According to r²SCAN, PPt8Sr2 (space group Amm2, no. 38) has an interband ε2 (3 eV) of 13 and an interband ε2 (5 eV) of 5.7. At the r²SCAN level, Sc3Zn8 (space group Immm, no. 71) shows an interband ε2 (3 eV) of 14 and an interband ε2 (5 eV) of 8.8. According to r²SCAN, InRhSc2 (space group P4/mmm, no. 123) has an interband ε2 (3 eV) of 9.9 and an interband ε2 (5 eV) of 12. According to r²SCAN, Cu2Ga2LaY2 (space group R-3m, no. 166) has an interband ε2 (0.5 eV) of 37, an interband ε2 (0.75 eV) of 23, an interband ε2 (1 eV) of 30, an interband ε2 (1.25 eV) of 31, an interband ε2 (1.5 eV) of 23 and an interband ε2 (2 eV) of 20. According to r²SCAN, Ca3Ga2GeSi (space group Imm2, no. 44) has an interband ε2 (3 eV) of 15 and an interband ε2 (5 eV) of 7.3. At the r²SCAN level, Mg3HfIr4 (space group P4/mmm) shows an interband ε2 (0.5 eV) of 35, an interband ε2 (0.75 eV) of 22, an interband ε2 (1 eV) of 14, an interband ε2 (1.25 eV) of 11, an interband ε2 (1.5 eV) of 11 and an interband ε2 (2 eV) of 24. At the r²SCAN level, Pt4Si2Y3 (space group C2/m, no. 12) shows an interband ε2 (0.5 eV) of 66, an interband ε2 (0.75 eV) of 54, an interband ε2 (1 eV) of 41, an interband ε2 (1.25 eV) of 31, an interband ε2 (1.5 eV) of 20 and an interband ε2 (2 eV) of 12. According to r²SCAN, CuNiScSi2 (space group I-4m2, no. 119) has an interband ε2 (3 eV) of 14 and an interband ε2 (5 eV) of 9.7. At the r²SCAN level, SeY2Zn (space group R-3m, no. 166) shows an interband ε2 (3 eV) of 6.6 and an interband ε2 (5 eV) of 6.0. According to r²SCAN, Ag5Sn2Sr (space group Immm, no. 71) has an interband ε2 (0.5 eV) of 62, an interband ε2 (0.75 eV) of 30, an interband ε2 (1 eV) of 22, an interband ε2 (1.25 eV) of 24, an interband ε2 (1.5 eV) of 20 and an interband ε2 (2 eV) of 14. According to r²SCAN, AlScY2 (space group Imm2, no. 44) has an interband ε2 (3 eV) of 12 and an interband ε2 (5 eV) of 6.0. According to r²SCAN, Ag4CaGaIn2 (space group R-3m, no. 166) has an interband ε2 (3 eV) of 7.4 and an interband ε2 (5 eV) of 2.8. At the r²SCAN level, Fe3NiZr2 (space group P63/mmc, no. 194) shows an interband ε2 (0.5 eV) of 81, an interband ε2 (0.75 eV) of 58, an interband ε2 (1 eV) of 66, an interband ε2 (1.25 eV) of 51, an interband ε2 (1.5 eV) of 39 and an interband ε2 (2 eV) of 29. According to r²SCAN, Y2PdZn4Ga3 (space group P-4m2) has an interband ε2 (0.5 eV) of 82, an interband ε2 (0.75 eV) of 39, an interband ε2 (1 eV) of 24, an interband ε2 (1.25 eV) of 23, an interband ε2 (1.5 eV) of 20 and an interband ε2 (2 eV) of 14. According to r²SCAN, As2CHf4N (space group P-3m1, no. 164) has an interband ε2 (0.5 eV) of 38, an interband ε2 (0.75 eV) of 19, an interband ε2 (1 eV) of 19, an interband ε2 (1.25 eV) of 21, an interband ε2 (1.5 eV) of 21 and an interband ε2 (2 eV) of 16. At the r²SCAN level, NiAs-type CrSb shows an interband ε2 (3 eV) of 17 and an interband ε2 (5 eV) of 9.6. According to r²SCAN, As2AuSb (space group C2/m, no. 12) has an interband ε2 (0.5 eV) of 29, an interband ε2 (0.75 eV) of 34, an interband ε2 (1 eV) of 38, an interband ε2 (1.25 eV) of 38, an interband ε2 (1.5 eV) of 27 and an interband ε2 (2 eV) of 20. At the r2SCAN+rVV10 level, Ag2Se3Te2 (space group P-1, no. 2) shows an interband ε2 (3 eV) of 6.9 and an interband ε2 (5 eV) of 6.0. According to r²SCAN, CuIn4Ir (space group I4/mcm, no. 140) has an interband ε2 (3 eV) of 17 and an interband ε2 (5 eV) of 7.4. According to r²SCAN, In3Ir2Y2Zr (space group Amm2, no. 38) has an interband ε2 (3 eV) of 14 and an interband ε2 (5 eV) of 8.1. At the r²SCAN level, Al6MoTi (space group P4/mmm, no. 123) shows an interband ε2 (0.5 eV) of 9.7, an interband ε2 (0.75 eV) of 28, an interband ε2 (1 eV) of 18, an interband ε2 (1.25 eV) of 19, an interband ε2 (1.5 eV) of 29 and an interband ε2 (2 eV) of 20. According to r2SCAN+rVV10, AgGe3Te4Y8 (space group R-3m, no. 166) has an interband ε2 (3 eV) of 8.8 and an interband ε2 (5 eV) of 9.2. At the r2SCAN+rVV10 level, SrCu2Bi2 (space group P21/m) shows an interband ε2 (0.5 eV) of 47, an interband ε2 (0.75 eV) of 31, an interband ε2 (1 eV) of 14, an interband ε2 (1.25 eV) of 8.5, an interband ε2 (1.5 eV) of 9.5 and an interband ε2 (2 eV) of 15. According to r²SCAN, Ir2Sc7Te2 (space group Imm2, no. 44) has an interband ε2 (0.5 eV) of 46, an interband ε2 (0.75 eV) of 36, an interband ε2 (1 eV) of 32, an interband ε2 (1.25 eV) of 25, an interband ε2 (1.5 eV) of 18 and an interband ε2 (2 eV) of 12.